First-principles data

At the r²SCAN+U level, Mn2Sr3O5Cl2 (I4/mmm) shows a mean Bader basin volume (Sr) of 16.4 Å³, a mean Bader basin volume (Mn) of 8.2 Å³, a mean Bader basin volume (O) of 13.0 Å³ and a mean Bader basin volume (Cl) of 27.7 Å³.
According to r²SCAN, the Ti-W-Rh compound Ti5WRh4 (P4/mmm) has a mean Bader basin volume (Ti) of 9.6 Å³, a mean Bader basin volume (W) of 21.1 Å³ and a mean Bader basin volume (Rh) of 20.1 Å³.
According to r²SCAN, the Sr-Mg-Ru-Ga compound SrMgRuGa2 (P4/mmm) has a mean Bader basin volume (Sr) of 21.4 Å³, a mean Bader basin volume (Mg) of 9.5 Å³, a mean Bader basin volume (Ru) of 33.7 Å³ and a mean Bader basin volume (Ga) of 24.8 Å³.
At the r²SCAN level, the Mg-Rh-Pt compound Mg5Rh2Pt (Pbam) shows a mean Bader basin volume (Mg) of 5.9 Å³, a mean Bader basin volume (Rh) of 33.5 Å³ and a mean Bader basin volume (Pt) of 33.3 Å³.
At the r²SCAN level, La5Ge6 (Cmmm) shows a mean Bader basin volume (La) of 25.2 Å³ and a mean Bader basin volume (Ge) of 27.0 Å³.
At the r²SCAN level, Ti7NbN8 (titanium niobium nitride) (Fm-3m) shows a mean Bader basin volume (Ti) of 7.8 Å³, a mean Bader basin volume (Nb) of 10.6 Å³ and a mean Bader basin volume (N) of 11.2 Å³.
At the r²SCAN+rVV10 level, BaPd2Se4 (P21/m) shows a mean Bader basin volume (Ba) of 27.4 Å³, a mean Bader basin volume (Pd) of 20.6 Å³ and a mean Bader basin volume (Se) of 26.6 Å³.
At the r²SCAN level, the Yb-Cu-In compound Yb2Cu2In (P4/mbm) shows a mean Bader basin volume (Yb) of 17.0 Å³, a mean Bader basin volume (Cu) of 20.8 Å³ and a mean Bader basin volume (In) of 29.3 Å³.
According to r²SCAN, the Ti-Cu-Ga compound Ti6CuGa2 (P-62m) has a mean Bader basin volume (Ti) of 13.2 Å³, a mean Bader basin volume (Cu) of 20.9 Å³ and a mean Bader basin volume (Ga) of 22.7 Å³.
At the r²SCAN+U+rVV10 level, CuBe2Cl6 (copper beryllium chloride) (C2/c) shows a mean Bader basin volume (Cu) of 11.1 Å³, a mean Bader basin volume (Be) of 1.8 Å³ and a mean Bader basin volume (Cl) of 29.2 Å³.
According to r²SCAN, the Mg-Ir-Al compound MgIr5Al4 (P4/mmm) has a mean Bader basin volume (Mg) of 4.7 Å³, a mean Bader basin volume (Ir) of 23.0 Å³ and a mean Bader basin volume (Al) of 4.1 Å³.
According to r²SCAN, Mn2AlC (P63/mmc) has a mean Bader basin volume (Mn) of 11.1 Å³, a mean Bader basin volume (Al) of 13.7 Å³ and a mean Bader basin volume (C) of 9.2 Å³.